Computed values

r2SCAN meta-GGA predicts that an In atom (neighbours O at 2.10, 2.13, 2.13, 2.14 and 2.18 Å; nearest metal Zn at 2.96 Å; 5.89 Å from the defect) at an O vacancy holding one H (charge 0; as H on metal; the missing O was bonded to 2 In and 1 Ga; nearest metals Ga at 1.7 Å, In at 2.6 Å, Ga at 2.9 Å, Zn at 3.2 Å and Ga at 3.5 Å) in amorphous InGaZnO4 of low density (5.53 g/cm³) (remark: not checked against measurements; a learned potential made the glass; it may ionize in a larger cell; this method's Ga and In couplings were 30 to 70% too small in two measured radicals; the isotropic part lacks core polarization; this form is never the stable one in HSE06) has an isotropic hyperfine interaction with the indium-115 nucleus of 258 MHz, a principal value of A(¹¹⁵In) with the smallest magnitude of 257 MHz, an A_mid(¹¹⁵In) (hyperfine principal value of intermediate magnitude) of 257 MHz and a ¹¹⁵In HFCC (largest-magnitude principal component) of 259 MHz.